Computed values

Q: What does PBE give for the (10$\bar{1}$1) face of TiO$_2$ (space group P6$_2$22) (3.9 Å thick)?
A: The CBM depth below vacuum is 4.7 eV.
Measurements on TiO2 (phase not stated) find an electron affinity of 3.9 eV.

Q: What does MACE-MPA-0 (machine-learned potential) give for the neutral Al vacancy (site 2 of 2) in Al$_3$InP$_4$ (space group I$\bar{4}$2m) (32-atom supercell, referenced to the pure elements)?
A: The formation energy E$_f$ is 4.0 eV.

Q: What does HSE06@PBE give for a neutral As-on-Ga antisite defect (site 5 of 5) in AlGa$_5$As$_6$ (space group P3m1) (periodic cell with 36 atoms)?
A: The theoretical largest energy gap near the Fermi level is 0.661 eV and the theoretical HOMO-LUMO gap is 0.661 eV.

Q: What does r2SCAN give for SnSi3Ge4 (space group P-43m)?
A: The excess enthalpy over a mechanical mixture of F$\bar{4}$3m SiGe and F$\bar{4}$3m SnGe is 41.68 meV atom⁻¹.